Computed values

r2SCAN+SOC gives a neutral Hg-on-Zn antisite (next to 4 Te) in HgZnSeTe (P3m1) (32-atom cell, from the pure elements) a formation energy of 0.77 eV.
LDA predicts that neutral As on the Bi site (AsBi) in Bi2AsTe (R-3m, #166) (32-atom supercell, elemental reference states) has a formation energy of 0.40 eV.
PBEsol predicts that a neutral Se vacancy in Tl2SeCl2Br4 (I4/m) (36-atom cell, from the pure elements) (remark: doubtful: the cell's symmetry or starting geometry may have kept it from a lower structure) has a formation energy of 3.19 eV.
r2SCAN predicts that the neutral K vacancy (VK) (4-fold site) in K3TcC4N4O2 (P-1, #2) (28-atom supercell, elemental reference states) has a formation energy of 5.03 eV.
r2SCAN+rVV10 predicts that a neutral Pb-on-Te antisite (site 1 of 2) in Pb3CdSeTe3 (Pmmm) (32-atom cell, from the pure elements) (remark: doubtful) has a formation energy of 2.01 eV.
PBEsol predicts that neutral As on the P site (AsP) (site 4 of 5) in In6GaP5As2 (Cm, #8) (42-atom supercell, elemental reference states) has a formation energy of 0.11 eV.
r2SCAN predicts that the neutral As vacancy (VAs) (next to 3 B and 1 Ga) in GaBAs2 (P3m1, #156) (36-atom supercell, elemental reference states) (remark: doubtful) has a formation energy of 1.52 eV.
PET-OMat-S (machine-learned potential) predicts that neutral C on the N site (C_N) (site 2 of 3) in Ti4V2C3N3 (P3m1, #156) (48-atom supercell, elemental reference states) has a formation energy of 1.67 eV.
PBEsol predicts that neutral interstitial Se (Se_i) in Hg6ZnSe3Te4 (Cm, #8) (42-atom supercell, elemental reference states) has a formation energy of 0.94 eV.
PBEsol predicts that a neutral Al-on-Hf antisite in HfIr4Al3 (P4/mmm) (32-atom cell, from the pure elements) has a formation energy of 0.47 eV.
r2SCAN gives a neutral Co interstitial defect (Co_i) in 4H-silicon carbide (72-atom supercell, elemental reference states) a formation energy of 5.39 eV.
HSE06+D3(BJ) gives a neutral O interstitial defect (O_i) in AlBNP (R3m, #160) (64-atom supercell, elemental reference states) (remark: doubtful: it includes the strain energy of another functional's geometry) a formation energy of -2.30 eV.
r2SCAN predicts that a neutral O interstitial defect (O_i) in Ti5NbAl6 (Immm, #71) (36-atom supercell, elemental reference states) has a formation energy of -3.60 eV.
PBEsol predicts that a neutral K vacancy in K2Te5 (C2/m) (28-atom cell, K-rich) has a formation energy of 2.34 eV.
MS1 gives neutral Sn on the Pd site (SnPd) (site 1 of 4) in Pd9AuSn2 (P4/mmm, #123) (24-atom supercell, elemental reference states) (remark: doubtful: it includes the strain energy of another functional's geometry) a formation energy of -1.90 eV.
r2SCAN+D3(BJ)-ATM predicts that a neutral S vacancy (next to 3 In) in In3GaSeS3 (Pm) (32-atom cell, from the pure elements) (remark: doubtful: it relaxed to a cell whose proportions differ from the given one's by over 8%) has a formation energy of 2.63 eV.
r2SCAN gives a neutral Li interstitial defect (Li_i) in BiCrF6 (R-3, #148) (32-atom supercell, elemental reference states) (remark: doubtful) a formation energy of -1.47 eV.
r2SCAN predicts that neutral Ag on the Pt site (AgPt) in Mo6PtAg (Pm-3, #200) (32-atom supercell, elemental reference states) has a formation energy of 2.17 eV.
r2SCAN predicts that a neutral Ag vacancy in CaAgZnSi2 (I-4m2) (25-atom cell, from the pure elements) has a formation energy of 0.88 eV.
r2SCAN gives a neutral O interstitial defect (O_i) in Sr2HfTe4 (Pbam, #55) (28-atom supercell, elemental reference states) a formation energy of -2.36 eV.
N12 gives neutral Al on the Zn site (AlZn) in BaZn2Al (R-3m, #166) (32-atom supercell, elemental reference states) (remark: doubtful: it includes the strain energy of another functional's geometry) a formation energy of 0.10 eV.
HSE06 gives neutral Te on the Pb site (TePb) (site 7 of 7) in Pb7S5SeTe (Imm2, #44) (28-atom supercell, elemental reference states) (remark: doubtful: it includes the strain energy of another functional's geometry) a formation energy of 2.19 eV.
r2SCAN gives neutral Sn on the Pb site (SnPb) (site 3 of 6) in Pb6Sn2Se7Te (Pm, #6) (32-atom supercell, elemental reference states) a formation energy of 0.51 eV.
SOGGA11 gives neutral Zn on the S site (ZnS) (site 4 of 4) in Mg2Zn3S4Se (Imm2, #44) (30-atom supercell, elemental reference states) (remark: doubtful: it includes the strain energy of another functional's geometry) a formation energy of 4.38 eV.